| crystal | space group | functional | remark | result |
|---|---|---|---|---|
| tetragonal CoLaGeN | #129 | r2SCAN meta-GGA | - | average volume per atom 15.9 Å³ per atom |
| tetragonal AlGa₂Zr | #123 | r2SCAN meta-GGA | - | ρλ product along the least favorable axis 10.4 ×10⁻¹⁶ Ω m² |
| PdAgAu4 | C2/m | r2SCAN meta-GGA | - | average imaginary part of the interband relative permittivity (800–2500 nm) 18 |
| trigonal PtMnTeO₆ | #163 | r2SCAN+U | - | Vzz at the O nucleus -14.7 ×10²¹ V/m²; O quadrupolar asymmetry parameter ηQ 0.37; magnitude of the O quadrupole coupling constant 9.08 MHz; highest zero-field quadrupole resonance frequency of the O nuclei 2.65 MHz |
| orthorhombic PtNiFe₆ | #65 | r2SCAN meta-GGA | - | Vzz at the Ni nucleus -3.16 ×10²¹ V/m²; Ni quadrupolar asymmetry parameter ηQ 0.26; magnitude of the Ni quadrupole coupling constant 12.4 MHz; highest zero-field quadrupole resonance frequency of the Ni nuclei 6.26 MHz |
| rhombohedral Fe₈Mn₄GeSi₃ | #166 | r2SCAN meta-GGA | - | total magnetic moment per atom 0.00 μ_B/atom |
| monoclinic CaAg₂Rb₂Br₆ | #12 | r2SCAN+rVV10 | - | m*h,b 0.72 m0; effective mass of holes at 18° to the a-axis 1.3 m0; effective hole mass along a direction tilted 18° from the normal to the a–b plane 8.2 m0 |
| tetragonal InMg₂LaSi | #107 | r2SCAN meta-GGA | - | bulk modulus K 59 GPa |
| Cs2RbIrO4 | I-4m2 | r2SCAN meta-GGA | - | total magnetic moment per atom 0.00 μ_B/atom |
| SrMgRhZn2 | P4/mmm | r2SCAN meta-GGA | metallic, and in good metals electrons carry most of the heat | B/G 3.50; longitudinal acoustic velocity 4.14 km s⁻¹; transverse elastic wave velocity vt 1.88 km s⁻¹; Debye velocity 2.12 km s⁻¹; Debye temperature 222 K; κL,min 0.54 W/m-K |
| orthorhombic Pd₅NiSc₂ | #55 | r2SCAN meta-GGA | - | NN Ni–Pd separation 2.68 Å; NN Sc–Pd separation 2.72 Å |
| hexagonal GaMnMoC | #186 | r2SCAN meta-GGA | - | interband part of Im ε(ω) at a photon energy of 0.5 eV 9.6; interband part of Im ε(ω) at a photon energy of 0.75 eV 35; interband part of Im ε(ω) at a photon energy of 1 eV 47; interband part of Im ε(ω) at a photon energy of 1.25 eV 29; interband part of Im ε(ω) at a photon energy of 1.5 eV 27; interband part of Im ε(ω) at a photon energy of 2 eV 23 |
| rhombohedral FeMn₃Si₄ | #146 | r2SCAN meta-GGA | metallic, and in good metals electrons carry most of the heat | B/G 1.70; longitudinal acoustic velocity 7.56 km s⁻¹; transverse elastic wave velocity vt 4.35 km s⁻¹; Debye velocity 4.83 km s⁻¹; Debye temperature 635 K; κL,min 1.8 W/m-K |
| C10H20N4O3 | P-1 | r2SCAN+rVV10 | - | average C Bader charge 0.55 e; average H Bader charge 0.11 e; average O Bader charge -1.09 e; average N Bader charge -1.11 e |
| monoclinic PtSr₂BaO₆ | #14 | r2SCAN meta-GGA | - | magnetic polarization J 0.15 T; spin polarization at the Fermi level -100 % |
| tetragonal ZnIr₄Ca₂Si₃ | #115 | r2SCAN meta-GGA | - | average imaginary part of the interband relative permittivity (800–2500 nm) 38 |